Simulation summary

Compound & Method & Remark & Result \\
\hline
ZrSiO4 (100) covered by Tl (0001) & r2SCAN+rVV10 with HSE06 band edges & - & electron barrier height 1.57 eV \\
Si (110) covered by Cu3Se2 & r2SCAN with HSE06 band edges & this method failed its lab check & electron barrier height 0.39 eV; hole barrier height 0.73 eV \\
Ga2AsSb (110) covered by CaGe & r2SCAN with HSE06 band edges & this method failed its lab check & electron barrier height -0.04 eV; hole barrier height 0.46 eV \\
GaN (10-10) covered by PdGe & r2SCAN with HSE06 band edges & this method failed its lab check & electron barrier height 1.35 eV; hole barrier height 1.80 eV \\
monoclinic MoO2 (010)/orthorhombic Ca3VN3 (010) & r2SCAN+rVV10 with HSE06 band edges & this method failed a lab check: a barrier's change between two metals on one substrate & electron barrier height 1.44 eV; hole barrier height 0.47 eV \\
hexagonal LaCu2 (10-11)/rhombohedral NaInS2 (10-14) & r2SCAN+rVV10 with HSE06 band edges & this method failed a lab check: a barrier's change between two metals on one substrate & electron barrier height 0.18 eV; hole barrier height 2.63 eV \\
orthorhombic IrSi (010)/orthorhombic BaZnF4 (010) & r2SCAN+rVV10 with HSE06 band edges & this method failed a lab check: a barrier's change between two metals on one substrate & electron barrier height 1.22 eV; hole barrier height 5.94 eV \\
cubic ZrC (100)/tetragonal Cu2ZnSiTe4 (001) & r2SCAN+rVV10 with HSE06 band edges & this method failed a lab check: a barrier's change between two metals on one substrate & electron barrier height 0.63 eV; hole barrier height 0.25 eV \\
C2/m Ni3Sn4(100) on Fdd2 Au2O3(010) & r2SCAN+rVV10 with HSE06 band edges & this method failed a lab check: a barrier's change between two metals on one substrate & electron barrier height 1.04 eV; hole barrier height 1.46 eV \\
orthorhombic AuSn4 (010)/cubic BaSnO3 (100) & r2SCAN+rVV10 with HSE06 band edges & this method failed a lab check: a barrier's change between two metals on one substrate & electron barrier height -0.22 eV; hole barrier height 2.81 eV \\
InAlP2 (110) covered by Zr3Ir & r2SCAN with HSE06 band edges & this method failed its lab check & electron barrier height 0.87 eV; hole barrier height 1.37 eV \\
6H-SiC (000-1) covered by LaRu2 & r2SCAN with HSE06 band edges & this method failed its lab check & electron barrier height 1.29 eV; hole barrier height 1.62 eV \\
the interface of C49-TiSi2(010) on Si0.5Ge0.5(001) & r2SCAN & an idealized interface; this method failed its lab check & n-type SBH 0.39 eV; Φ_Bp 0.20 eV \\
amorphous Nb0.7La0.3O2.2 on AlGaAs2 & r2SCAN with hybrid band edges & a learned potential made the glass; this method failed its lab check & electron tunneling barrier 0.365 eV; hole tunneling barrier 3.302 eV \\
GaN (0001) covered by ErBi & r2SCAN with HSE06 band edges & this method failed its lab check; 4f levels left out & electron barrier height 0.85 eV; hole barrier height 2.30 eV \\
Si (111) covered by TiIr3 & r2SCAN with HSE06 band edges & this method failed its lab check & electron barrier height 0.55 eV; hole barrier height 0.57 eV \\
Si (111) covered by WSi2, with Pd segregation & r2SCAN with HSE06 band edges & this method failed its lab check & electron barrier height 0.62 eV; hole barrier height 0.50 eV \\
Fm-3m Au(111) on Cmc21 Si2N2O(010) & r2SCAN+rVV10 with HSE06 band edges & this method failed a lab check: a barrier's change between two metals on one substrate & electron barrier height 4.63 eV; hole barrier height 2.02 eV \\
GaP (001) covered by Ta2Ni & r2SCAN with HSE06 band edges & this method failed its lab check & electron barrier height 1.17 eV; hole barrier height 1.06 eV \\
a-B2O3 on a Si substrate & r2SCAN with hybrid band edges & a learned potential made the glass; this method failed its lab check & electron tunneling barrier 3.426 eV; hole tunneling barrier 5.84 eV \\
Si (001) covered by NiAs2 & r2SCAN with HSE06 band edges & this method failed its lab check & electron barrier height 0.56 eV; hole barrier height 0.56 eV \\
InGaAs2 (110) covered by Al & r2SCAN with HSE06 band edges & this method failed a lab check: a barrier's change between two contacts on one III–V crystal; this method failed a lab check: a barrier's change between two nitrides or other such compounds on Si or Ge & electron barrier height -0.07 eV; hole barrier height 0.59 eV \\
ScGe on 6H-SiC(0001) & r2SCAN with HSE06 band edges & this method failed its lab check & electron barrier height 1.07 eV; hole barrier height 1.84 eV \\
Hf-terminated SrHfO3 (010) covered by Cd (0001) & r2SCAN+rVV10 with HSE06 band edges & - & electron barrier height 2.32 eV \\